Simulation summary

With PBEsol, we obtain for Cd substituting for Ti in Ti3InN [R-3m] (1 in 21) a substitution energy of 2.74 eV.